DFT results

Formula & Case & Theory & Remark & Segregation energy from the same defect in bulk TiSi2 (negative if bound) [eV] \\
\hline
diffusion of the interstitial H along the coherent interface of C54 TiSi2(001) with O-terminated α-quartz SiO2(0001) & matched at 1:1 surface cells, rotated by 0.1°, SiO2 strained by -2.9% and -3.4%, with a the shortest axis and c the longest & RPBE & the same calculation in r2SCAN missed its lab check; an idealized interface & -0.52 \\
diffusion of the pair of substitutional S and a vacancy on Si sites along the (011) twin boundary in C54 TiSi2 & a shortest, c longest & DFT (PBEsol) & not checked against measurements & -0.59 \\